CaO2Zn (P-4m2, no. 115), -1.5% biaxial strain in the (001) plane / DFT-PBEsol / strain-induced change in total energy 1.941 meV/atom / average in-plane normal stress (+ tensile, − compressive) -1.294 GPa
hexagonal zinc telluride (P63mc, no. 186), +2.4% biaxial strain in the (0001) plane, other dimensions held / PET-OMat-S (machine-learned potential) / strain-induced change in total energy 10.52 meV/atom / average in-plane normal stress (+ tensile, − compressive) 2.281 GPa
ordered Si0.5Ge0.25Sn0.25 (P3m1, no. 156), -2% biaxial strain in the (0001) plane / SevenNet-0 (machine-learned potential) / strain-induced change in total energy 6.920 meV/atom / average in-plane normal stress (+ tensile, − compressive) -2.329 GPa
ordered Sn1.5Ge2.5C (Imm2, no. 44), +3% biaxial strain in the (001) plane / MACE-MPA-0 (machine-learned potential) / strain-induced change in total energy 7.874 meV/atom / average in-plane normal stress (+ tensile, − compressive) 1.984 GPa
Cl3GeI3InTl (R3m, no. 160), -3% biaxial strain in the (0001) plane, other dimensions held / rev-vdW-DF2 / strain-induced change in total energy 8.587 meV/atom / average in-plane normal stress (+ tensile, − compressive) -1.402 GPa
BiSbTe3, sheet, -1.5% biaxial strain in its plane / DFT-PBEsol / strain-induced change in total energy 3.781 meV/atom / mean normal membrane stress (tension positive) -1.197 N/m
ordered W0.5Mo0.5Ge0.5Si1.5 (Amm2, no. 38), -0.5% biaxial strain in the (100) plane / DFT-PBEsol / strain-induced change in total energy 1.235 meV/atom / average in-plane normal stress (+ tensile, − compressive) -2.825 GPa
Mg2O3Zn (P-3m1, no. 164), +2% biaxial strain in the (0001) plane, other dimensions held / rigid-ion Morse (force field) / strain-induced change in total energy 8.464 meV/atom / average in-plane normal stress (+ tensile, − compressive) 5.717 GPa